| crystal | symmetry | system | method | remark | magnetic moment per atom [Bohr magnetons per atom] |
|---|---|---|---|---|---|
| Ba3CrIr2O9 | #194 | - | r2SCAN | - | 0.39 |
| F5O7V6 | #5 | - | WC | - | 0.61 |
| CSiSnTi | #160 | - | PBE | - | 0.09 |
| Mn3O6W | #146 | - | LAK | - | 0.50 |
| AuTi | #221 | keeping the TiFe lattice | TPSS | - | 0.00 |
| AgCrS2 | R3m | +1% biaxial strain in the (0001) plane | PBE+U | - | 0.75 |
| CoCuFe | #156 | - | WC | - | 1.15 |
| V2WMoS8 | P-6m2 | - | LDA | - | 0.00 |
| AlBa2O6Os | #225 | - | LDA | not the ground state | 0.11 |
| CaCr2Ga2O7 | C2/c | - | r2SCAN | - | 0.50 |
| V2Te3 | R-3 | on the lattice of Cr2Te3 | LDA | - | 0.67 |
| layered Li2MnO3 | - | uniaxial strain ∥ [100]: +1.5%, transverse dimensions constant | RPBE | not the ground state | 0.50 |
| C4Cr3V | #47 | - | PBE+rVV10L | - | 0.42 |
| CrN3NbTi | #164 | P-3m1 site ordering, fraction of unlike pairs = 33% | r2SCAN | - | 0.33 |
| ordered FeS0.5Se0.5 | #11 | -2% uniaxial strain parallel to [100] | PBE | - | 0.01 |
| Ga3HfNi12 | #123 | under biaxial strain of +1% in the (001) plane | LDA | - | 0.00 |
| LiVF4 | I41/a | spins ferromagnetic | r2SCAN | - | 0.33 |
| Ni3O12SrV4 | #2 | - | PBE+U | - | 0.10 |
| HfS2Se2V | - | two-dimensional crystal, both in-plane lattice constants changed by +0.5% | LDA | - | 0.17 |
| NiPt6Si | #123 | - | PBE | - | 0.00 |
| CdCoO2 | #115 | - | PBEsol | not the ground state | 0.76 |
| FeMn5Sn2 | #38 | 15 GPa | PBEsol | - | 1.16 |
| LiRu3Si2 | #191 | keeping the YRu3Si2 lattice | SCAN | - | 0.39 |
| cobalt(III) fluoride | #167 | shear strain of +1.8% between the [11-20] and [0001] directions | PBEsol | - | 0.51 |